{"compound": "Mo6KN9(0001) surface", "space_group": "P-62m", "method": "r²SCAN", "E_surf [J/m^2]": 0.4}
{"compound": "BiSc3S6", "space_group": "R3", "system": "(01-12) surface", "method": "r²SCAN", "E_surf [J/m^2]": 0.5}
{"compound": "Au2SiO3(101) surface", "space_group": "P41", "method": "r²SCAN", "E_surf [J/m^2]": 0.6}
{"compound": "K2PbSnBr2Cl4", "space_group": "P21/c", "system": "(111) surface", "method": "r2SCAN+rVV10", "E_surf [J/m^2]": 0.2}
{"compound": "Sc6Nb2C7", "space_group": "C2", "system": "(011) surface", "method": "r²SCAN", "E_surf [J/m^2]": 1.6}
{"compound": "ReNb7Ta7IrO40(001) surface", "space_group": "P1", "method": "r²SCAN", "E_surf [J/m^2]": 0.7}
{"compound": "Bi4TiBa4(210) surface", "space_group": "P-43n", "method": "r2SCAN+rVV10", "remark": "may be polar", "E_surf [J/m^2]": 0.7}
{"compound": "TaPt2", "space_group": "Immm", "system": "(013) surface", "method": "r²SCAN", "E_surf [J/m^2]": 2.4}
{"compound": "Ti5PdMg6Br36(01-12) surface", "space_group": "P321", "method": "r²SCAN", "E_surf [J/m^2]": 0.1}
{"compound": "Sn2InCuPt2Ti3(121) surface", "space_group": "Imm2", "method": "r²SCAN", "remark": "may be polar", "E_surf [J/m^2]": 1.8}
{"compound": "VO5BH2(001) surface", "space_group": "P-1", "method": "r2SCAN+U+rVV10", "E_surf [J/m^2]": 0.3}
{"compound": "Cu2SiO3(0001) surface", "space_group": "P6/mmm", "method": "r²SCAN", "E_surf [J/m^2]": 0.4}
{"compound": "Sn7MoMg8Sb15Te(1-11) surface", "space_group": "P1", "method": "r²SCAN", "E_surf [J/m^2]": 0.5}
{"compound": "Co16Si7BP8(102) surface", "space_group": "P1", "system": "non-spin-polarized", "method": "r²SCAN", "E_surf [J/m^2]": 2.2}
{"compound": "Pb6Ba3Te2Se7(2-1-11) surface", "space_group": "P-31m", "method": "r2SCAN+rVV10", "E_surf [J/m^2]": 0.4}
{"compound": "BaTa2Se4", "space_group": "Pbcm", "system": "(010) surface", "method": "r²SCAN", "E_surf [J/m^2]": 0.6}
{"compound": "Re6Hf2Y(111) surface", "space_group": "Cmcm", "method": "r²SCAN", "E_surf [J/m^2]": 2.8}
{"compound": "AlIn7As8(311) surface", "space_group": "F-43m", "method": "r2SCAN+rVV10", "E_surf [J/m^2]": 0.9}
{"compound": "Cd2Be3Se4S", "space_group": "P1", "system": "(1-20) surface", "method": "r2SCAN+rVV10", "E_surf [J/m^2]": 0.6}
{"compound": "Zr2N2Te", "space_group": "I4/mmm", "system": "(001) surface", "method": "r2SCAN+rVV10", "E_surf [J/m^2]": 0.8}
{"compound": "RuLaGe(100) surface", "space_group": "P21/c", "method": "r²SCAN", "E_surf [J/m^2]": 0.8}
{"compound": "Ru4Ac3Ge13(210) surface", "space_group": "Pm-3n", "method": "r²SCAN", "E_surf [J/m^2]": 0.9}
{"compound": "Al5Si18C20PN4(110) surface", "space_group": "Pm", "method": "r²SCAN", "remark": "may be polar", "E_surf [J/m^2]": 3.2}
{"compound": "Re4HfY(10-11) surface", "space_group": "P63mc", "method": "r²SCAN", "E_surf [J/m^2]": 2.8}
{"compound": "K2NiF4-type dicalcium silicate(001) surface", "method": "r²SCAN", "E_surf [J/m^2]": 0.9}
{"compound": "LaMoB4", "space_group": "Cmmm", "system": "(110) surface", "method": "r2SCAN+rVV10", "E_surf [J/m^2]": 2.3}
{"compound": "IrZr24O47(001) surface", "space_group": "P1", "method": "r²SCAN", "E_surf [J/m^2]": 1.1}
{"compound": "Bi5Nb3O16", "space_group": "P2", "system": "(112) surface", "method": "r²SCAN", "remark": "may be polar", "E_surf [J/m^2]": 0.9}
{"compound": "Au4Mg2Cs(001) surface", "space_group": "P4/mmm", "method": "GGA-PBEsol", "E_surf [J/m^2]": 0.2}
{"compound": "OsSc2(100) surface", "space_group": "Pnma", "method": "r²SCAN", "remark": "perhaps lowered by a distortion", "E_surf [J/m^2]": 1.3}
{"compound": "Hf32O15N32", "space_group": "P1", "system": "(111) surface", "method": "r²SCAN", "E_surf [J/m^2]": 1.5}
{"compound": "Bi5Pb15Tl7O(20-25) surface", "space_group": "R3m", "method": "r2SCAN+rVV10", "E_surf [J/m^2]": 0.5}